crystal  symmetry  case  functional  remark  (0/+1) level relative to the valence band maximum [eV]  (0/+1) level's depth below the conduction band minimum [eV]
GeSi3  P-4m2  Na substituting for Si, ordered alloy, 2g site coordinated by 2 Si and 2 Ge, mean distance 2.38 Å  r2SCAN with HSE06 band edges  this method missed its lab check  0.28  0.65